compound; method; remark; result
the reaction SiH3SiH2* → SiH3* + SiH2* on Si-terminated Mo5Si3(110); optB88-vdW//rev-vdW-DF2; not checked against measurements; reaction energy E_rxn, non-interacting separate adsorbates -0.61 eV
CH3C* → CH2C* + H* on ZrSi2(021); non-spin-polarized r2SCAN+rVV10//rev-vdW-DF2 in VASP; "the same calculation in rev-vdW-DF2 missed its lab check; these minima needn't be the lowest"; "forward barrier height from the neighbouring reactant-side minimum to the transition state 0.234 eV; reverse reaction barrier, Eb,rev, from the minimum reached by downhill relaxation from the TS to the product side 0.327 eV"